DFT results

Q: What does WC give for Fe2NiW (#123)?
A: The net magnetic moment μ is 0.4 μ_B/atom.

Q: What does DFT (r2SCAN) give for the (001) surface plane of FeCo2 (#12) (11.9 Å thick film)?
A: The net magnetic moment μ is 2.2 μ_B/atom.

Q: What does BEEF-vdW give for the (100) surface of Fe2NiGa (I4/mmm) (3.5 Å film)?
A: The net magnetic moment μ is 1.4 μ_B/atom.

Task: estimate the SOGGA result for Co8NiPt2 (#8).
Answer: net magnetic moment μ 1.4 μ_B/atom

Task: estimate the DFT-PBEsol result for the (110) surface plane of YZrCo2 (#123) (6.8 Å thick film) (remark: doubtful).
Answer: net magnetic moment μ 0.0 μ_B/atom

Task: estimate the DFT-PBEsol result for a (100)-oriented film of CuBiO3 (~10 Å thick, indexed on the ordered crystal's axes, outermost Bi replaced by P).
Answer: net magnetic moment μ 0.0 μ_B/atom

Q: What does DFT (r2SCAN) give for the (100) surface plane of NpAu2Si2 (#139) (8.3 Å thick film)?
A: The net magnetic moment μ is 0.9 μ_B/atom.

Q: What does DFT-PBEsol give for the (10-10) surface plane of RhCo3Pt2 (#164) (9.2 Å thick film)?
A: The net magnetic moment μ is 1.2 μ_B/atom.

Q: What does DFT (r2SCAN) give for the (100) surface plane of MnFe2Ni3 (#12) (14.9 Å thick film)?
A: The net magnetic moment μ is 2.0 μ_B/atom.

Q: What does DFT-PBEsol give for the (110) surface plane of PdNi4 (#87) (8.0 Å thick film)?
A: The net magnetic moment μ is 0.6 μ_B/atom.

Q: What does DFT-PBEsol give for TaTi3Mn8Al4 (#221)?
A: The net magnetic moment μ is 0.7 μ_B/atom.

Task: estimate the v2-sregTM result for a (001)-oriented film of Ti3Ni (around 8 angstroms thick, outermost nickel swapped out for platinum).
Answer: net magnetic moment μ 0.2 μ_B/atom

Q: What does DFT (r2SCAN) give for the (010) surface of Fe4Co (Fmmm) (5.9 Å film)?
A: The net magnetic moment μ is 2.6 μ_B/atom.

Task: estimate the DFT (r2SCAN) result for Mn12W2CrFe (Imm2) (remark: doubtful).
Answer: net magnetic moment μ 0.5 μ_B/atom

Task: estimate the DFT (r2SCAN) result for the (110) surface plane of HfTiMnRh (#99) (6.5 Å thick film) (remark: doubtful).
Answer: net magnetic moment μ 0.4 μ_B/atom

Q: What does GAM give for the (10-10) surface plane of Pd5Ni (#155) (5.4 Å thick film)?
A: The net magnetic moment μ is 0.5 μ_B/atom.

Task: estimate the DFT-PBEsol result for Fe3Ir8 (C2/m).
Answer: net magnetic moment μ 0.6 μ_B/atom

Q: What does DFT (LDA) give for RhMn3Te8 (#166)?
A: The net magnetic moment μ is 0.7 μ_B/atom.

Task: estimate the hybrid DFT (HSE06) result for the (010) surface of Pd3NiZn2 (Cmmm) (19.0 Å film).
Answer: net magnetic moment μ 0.2 μ_B/atom

Q: What does DFT (r2SCAN) give for DyTi2Ga4 (#139)?
A: The net magnetic moment μ is 1.0 μ_B/atom.

Task: estimate the DFT-PBEsol result for the (10-10) surface of La3MnGa3Ge2 (P-62m) (18.7 Å film) (remark: not the ground state).
Answer: net magnetic moment μ 0.3 μ_B/atom

Q: What does rVV10 give for FeCoPt6 (#225)?
A: The net magnetic moment μ is 0.9 μ_B/atom.

Q: What does DFT-PBEsol give for the (0001) surface plane of V3Ru2Fe2 (#166) (5.9 Å thick film) (remark: doubtful)?
A: The net magnetic moment μ is 0.3 μ_B/atom.

Q: What does DFT-PBEsol give for Ca2Mn3O8 (#12) (remark: not the ground state)?
A: The net magnetic moment μ is 0.7 μ_B/atom.